Hg4TeSe3 in #215 | PBE | E_f: -0.20 eV/atom
W2Nb2Se3STe4 in P3m1 | r2SCAN+rVV10+SOC (remark: doubtful: it includes the strain energy of another functional's geometry) | E_f: -0.52 eV/atom
V2CN in #123 | LDA | E_f: -1.02 eV/atom
GeO2 in #181 | vdW-DF-cx | E_f: -1.50 eV/atom [lab value: GeO2 (phase not stated): formation enthalpy = -580 kJ/mol, or -2.004 eV/atom (298 K)]